| Compound | Space group | Case | Method | Result |
|---|---|---|---|---|
| Mg3Cu2Zn2P4 | P-3m1 | -1.6% [11-20] uniaxial strain | PET-MAD-S 1.6 (machine-learned potential) | energy relative to the unstrained cell 1.645 meV/atom; uniaxial stress, positive in tension -2.058 GPa |
| MgHg4Se2Te3 | R3m | - | MACE-MPA-0 (machine-learned potential) | lowest optical phonon at the zone centre (negative if imaginary) 18.01 cm⁻¹ |
| PdPtNiGa | P4/nmm | - | PBEsol | density of states within about 0.2 eV of the Fermi level 0.873 states/eV per atom |
| IrCo4 | C2/m | -2.4% [100] uniaxial strain | SOGGA | net moment 1.17 μB/atom |
| Cd2Be3O5 | I-4m2 | - | MACE-MPA-0 (machine-learned potential) | energy of formation -1.98 eV/atom |
| K2Cu | P6/mmm | - | HSE06 | elastic constant C44 0.68 GPa |
| ordered GeSe0.5Te0.5 | - | ultrathin sheet | GW (G₀W₀@r2SCAN) | computed smallest direct gap 1.125 eV |
| Zn8SeTe7 | Pmm2 | - | vdW-DF | computed band gap 1.25 eV |